Calculated properties

Within optB88-vdW//r2SCAN+rVV10, the reaction C2F3O2* + H2O → CF3COOH + OH* at a full inhibitor layer of CF3COOH (bound by CF3COOH + OH* → C2O2F3* + H2O; 4.2 per nm²) on amorphous HfO2 with 6.7 OH per nm² (1.19 nm² cell) (remark: r2SCAN+rVV10 missed its lab check on layers' densities and losses; one patch of a glass that a learned potential made) is found to have an E(adsorbed products) − E(separated reactants) of 0.23 eV and an E(separated products) − E(separated reactants) of 1.06 eV.

The reaction O-H* + Ru(EtCp)2 → O-Ru(EtCp)* + EtCpH (Ru(EtCp)2 = bis(ethylcyclopentadienyl)ruthenium) at a full inhibitor layer of ethanol (bound by EtOH + OH* → C2H5O* + H2O; 3.4 per nm²), less one molecule per cell, on amorphous MoO$_3$ slab with a surface OH density of 4.1 per nm², modeling the native oxide on molybdenum (in-plane cell area 1.46 nm²) was studied in optB88-vdW//r2SCAN+rVV10 (remark: not checked against measurements; from a constrained structure, not a true saddle; one patch of a glass that a learned potential made; the adsorbed precursor is ionized, so this holds only at about one per cell), where its activation energy from the adsorbed state equals 1.48 eV.